Computed values

| Compound | Space group | Method | Result |
|---|---|---|---|
| TlBeCl3 | C2/m | r²SCAN+rVV10 | minimum Be–Cl interatomic distance 1.98 Å; minimum Tl–Cl interatomic distance 3.21 Å |
| NbNiPTa | P21/m, no. 11 | r2SCAN | minimum Ni–P interatomic distance 2.19 Å; minimum Nb–P interatomic distance 2.59 Å; minimum Ta–P interatomic distance 2.59 Å |
| AlScZr2 | I-4m2, no. 119 | r2SCAN | minimum Sc–Zr interatomic distance 3.05 Å; minimum Zr–Al interatomic distance 3.05 Å |
| Fr2PuI6 | Fm-3m | r²SCAN+rVV10 | minimum Pu–I interatomic distance 2.99 Å; minimum Fr–I interatomic distance 4.18 Å |
| C12H8Br2N4Ni | Fdd2, no. 43 | r²SCAN+rVV10 | minimum C–H interatomic distance 1.08 Å; minimum C–N interatomic distance 1.16 Å; distance between nearest carbon atoms 1.38 Å; minimum Ni–N interatomic distance 2.07 Å; minimum Ni–Br interatomic distance 2.54 Å |
| C6H18F4O2P2Si | P21/c, no. 14 | r²SCAN+rVV10 | minimum H–C interatomic distance 1.09 Å; minimum P–O interatomic distance 1.53 Å; minimum Si–F interatomic distance 1.68 Å |
| Br5RbTl4 | Immm, no. 71 | r²SCAN+rVV10 | minimum Tl–Br interatomic distance 3.29 Å; minimum Rb–Br interatomic distance 3.32 Å |
| BaAl3Br12 | R3c | r²SCAN+rVV10 | minimum Al–Br interatomic distance 2.27 Å; minimum Ba–Br interatomic distance 3.29 Å |
| Hg5Na | Cmmm, no. 65 | r2SCAN | distance between nearest mercury atoms 3.01 Å; minimum Na–Hg interatomic distance 3.17 Å |
| SnTa | P213, no. 198 | r2SCAN | minimum Ta–Sn interatomic distance 2.75 Å |
| Sr3WN3 | P63/m | r2SCAN | minimum W–N interatomic distance 1.85 Å; minimum Sr–N interatomic distance 2.71 Å |
| ZrCoRhSn | F-43m | r2SCAN | minimum Co–Sn interatomic distance 2.78 Å; minimum Zr–Co interatomic distance 2.78 Å; minimum Zr–Rh interatomic distance 2.78 Å |